pristine TiN(100), tricarbonyl(trimethylenemethane)ruthenium adsorbed on a full inhibitor layer of phenol (bound by phenol → C6H5O* + ½ H2; 5.6 per nm²), 1.78 nm² cell by r2SCAN+rVV10 -> shortest distance from the molecule's C to an inhibitor's H 2.62 Å, height of the precursor's Ru above the undisturbed layer's top heavy atom 4.0 Å, net Bader charge of the adsorbed molecule -0.01 e